| Compound | Space group | Theory | Remark | Highest optical phonon frequency at Γ [cm^-1] |
|---|---|---|---|---|
| monoclinic ZrTaC | C2/m | DFT-PBEsol | without LO-TO splitting | 637 |
| hexagonal La3Pd2CuIn3 | P-62m | PET-OMAD-S (machine-learned potential) | without LO-TO splitting | 161 |
| rhombohedral HgSnBi2 | R-3m | DFT-PBEsol | without LO-TO splitting | 108 |
| hexagonal VGaO3 | P63/mmc | DFT-PBEsol | without LO-TO splitting | 690 |
| Pt2Ag3 | I4/mmm | DFT-PBEsol | without LO-TO splitting | 185 |
| tetragonal Sc3PdGa2 | P4/mmm | DFT-PBEsol | without LO-TO splitting | 255 |
| Ni8Sb | I4/mmm | DFT-PBEsol | without LO-TO splitting | 279 |
| rhombohedral Ir2Pd3 | R-3m | SevenNet-l3i5 (machine-learned potential) | without LO-TO splitting | 185 |
| rhombohedral YZrHCl | R3m | PET-MAD-S 1.6 (machine-learned potential) | without LO-TO splitting | 1096 |
| tetragonal Ti4NO | I41md | SevenNet-0 (machine-learned potential) | without LO-TO splitting | 466 |
| SrMoF6 | Fm-3m | MACE-MPA-0 (machine-learned potential) | without LO-TO splitting | 587 |
| rhombohedral Co3Ni2 | R-3m | DFT-PBEsol | without LO-TO splitting | 299 |
| trigonal SrIrGaO6 | P312 | DFT-PBEsol | without LO-TO splitting | 732 |
| tetragonal Co4Zn | I4/m | MACE-MPA-0 (machine-learned potential) | without LO-TO splitting | 229 |
| rhombohedral SrIrRh2Ga4 | R-3m | PET-MAD-S 1.6 (machine-learned potential) | without LO-TO splitting | 219 |
| orthorhombic Ra2PdO3 | Immm | PET-MAD-S 1.6 (machine-learned potential) | without LO-TO splitting | 489 |
| tetragonal BaMnFeP2 | I-4m2 | MACE-MPA-0 (machine-learned potential) | without LO-TO splitting | 334 |
| tetragonal Pt5Cu4 | I4/mmm | MACE-MPA-0 (machine-learned potential) | without LO-TO splitting | 183 |
| orthorhombic InGaNSb | Pmn21 | MACE-MPA-0 (machine-learned potential) | without LO-TO splitting | 437 |
| TiNb3C3 | R3m | DFT-PBEsol | without LO-TO splitting | 689 |
| SrReF6 | Fm-3m | SevenNet-0+D3(BJ) (machine-learned potential) | without LO-TO splitting | 635 |
| Ba2ZnSn | P21/m | PET-OMat-S (machine-learned potential) | without LO-TO splitting | 108 |
| orthorhombic BaCaCdSb2 | Cmc21 | DFT-PBEsol | without LO-TO splitting | 215 |
| tetragonal MgSc2Pt2 | P4/mbm | PET-OMAD-S (machine-learned potential) | without LO-TO splitting | 281 |
| hexagonal La3IrPd2Sn3 | P-62m | PET-OMat-S (machine-learned potential) | without LO-TO splitting | 161 |
| hexagonal Y3PdZn3Si2 | P-62m | DFT-PBEsol | without LO-TO splitting | 314 |
| monoclinic RuAsSe | P21 | DFT-PBEsol | without LO-TO splitting | 320 |
| tetragonal CoPt4Ni | P4/mmm | EAM (force field) | without LO-TO splitting | 237 |
| trigonal V3CrAl2C2 | P3m1 | DFT-PBEsol | without LO-TO splitting | 727 |
| rhombohedral Li4ZnN2 | R-3m | PET-OMAD-S+D3(BJ) (machine-learned potential) | without LO-TO splitting | 729 |
| hexagonal Mg4Pt2GaSi | P-6m2 | DFT-PBEsol | without LO-TO splitting | 330 |
| trigonal Pd2Ag7 | P-31m | DFT-PBEsol | without LO-TO splitting | 176 |